Simulation summary

α-Al2O3 (space group R-3c), Zr on Al's site next to Zr on Al's site, charge -1, spin 1/2, about Ci symmetry, nucleus: O with 2 Al at 1.74 to 1.83 Å and 2 Zr at 2.09 to 2.12 Å, 2.09 Å from the atom with the most spin, mean of 2 alike by r²SCAN on HSE06 geometries (remark: in a test radical the isotropic part was over 25% off the all-electron value) => ¹⁷O hyperfine coupling (Axx + Ayy + Azz)/3 -1.93 MHz, anisotropic ¹⁷O hyperfine coupling constant b (A∥ = a + 2b) -3.77 MHz
monoclinic HfO₂, In_Hf-In_Hf pair, charge -1, spin 1/2, about C1 symmetry, nucleus: O with 2 Hf at 2.01 to 2.04 Å and 1 In at 2.22 Å, 2.74 Å from the atom with the most spin by r²SCAN on HSE06 geometries (remark: this charge is never the stable one; in a test radical the isotropic part was over 25% off the all-electron value) => ¹⁷O hyperfine coupling (Axx + Ayy + Azz)/3 -9.54 MHz, anisotropic ¹⁷O hyperfine coupling constant b (A∥ = a + 2b) -10.8 MHz
monoclinic ZrO₂ (space group P2₁/c), Sc_Zr-C_O pair, charge 0, spin 1/2, on the O site with 3 Zr at a mean 2.09 Å, about C1 symmetry, nucleus: O with 1 C at 1.41 Å, 1 Sc at 2.12 Å and 2 Zr at 2.14 to 2.76 Å, 1.41 Å from the atom with the most spin by HSE06 hybrid DFT (remark: this charge is never the stable one) => ¹⁷O hyperfine coupling (Axx + Ayy + Azz)/3 -7.99 MHz, anisotropic ¹⁷O hyperfine coupling constant b (A∥ = a + 2b) -14.9 MHz, ¹⁷O quadrupolar coupling constant CQ -7.76 MHz, asymmetry parameter η 0.76, Voronoi spin population of the atom 0.090 electrons, integrated s spin density inside the atomic PAW sphere 0.001 electrons
ordered Hf₀.₅Zr₀.₅O₂ (space group Pc), Y_Zr-La_Hf pair, polar orthorhombic phase, Hf and Zr in alternate (001) planes, charge -1, spin 1/2, about C1 symmetry, nucleus: O with 2 Hf at 2.05 to 2.12 Å and 1 Zr at 2.17 Å, 2.71 Å from the atom with the most spin by DD-PBE0 on HSE06 geometries (remark: this charge is never the stable one; the defect's images may have set the spin's place) => ¹⁷O hyperfine coupling (Axx + Ayy + Azz)/3 -4.98 MHz, anisotropic ¹⁷O hyperfine coupling constant b (A∥ = a + 2b) -6.21 MHz, ¹⁷O quadrupolar coupling constant CQ 1.03 MHz, Voronoi spin population of the atom 0.035 electrons
beta-Ga₂O₃ (space group C2/m), Zn_Ga-N_O pair, charge +2, spin 1, on the Ga site with 4 O at a mean 1.84 Å and the O site with 3 Ga at a mean 1.91 Å, about C1 symmetry, nucleus: O with 2 Ga at 1.81 to 1.89 Å and 1 Zn at 1.86 Å, 2.96 Å from the atom with the most spin by r²SCAN on HSE06 geometries (remark: the ground state is unsure; in a test radical the isotropic part was over 25% off the all-electron value) => ¹⁷O hyperfine coupling (Axx + Ayy + Azz)/3 -5.73 MHz, anisotropic ¹⁷O hyperfine coupling constant b (A∥ = a + 2b) -2.66 MHz